First-principles data

1. gallium zinc oxide (amorphous, 1 Ga per 1 Zn), Ga atom (bonded to 4 O; 3.58 Å from the defect) at an O vacancy (charge 0; the missing O was bonded to 2 Ga and 1 Zn; nearest metals Ga at 1.5 Å, Ga at 1.6 Å, Zn at 2.3 Å, Zn at 3.3 Å and Ga at 3.6 Å): HSE06 on r2SCAN geometries (remark: such values missed their lab check; a learned potential made the glass) ⁷¹Ga NMR quadrupolar coupling parameter C_Q 11.5 MHz